DFT (r2SCAN) predicts that B2 RuAl in Pm-3m has a net magnetic moment of 0.00 μB per atom.

DFT (r2SCAN) gives orthorhombic YIr2B2 in Fddd a net magnetic moment of 0.00 μB per atom.

DFT (r2SCAN) gives tetragonal Ta3Cu in P4/mmm a net magnetic moment of 0.00 μB per atom.

HSE06+D3 gives CBr3F in Pnma a net magnetic moment of 0.00 μB per atom.

DFT (r2SCAN) predicts that TiHg in P4/mmm has a net magnetic moment of 0.00 μB per atom.

optB86b-vdW gives pyrite-type PdSe2 a net magnetic moment of 0.00 μB per atom.

r²SCAN+rVV10 gives tetragonal Dy4SnTe3 in I4/mmm (remark: 4f moments left out) a net magnetic moment of 0.00 μB per atom.

DFT (r2SCAN) gives orthorhombic Mn2SnS4 in Pnma a net magnetic moment of 0.00 μB per atom.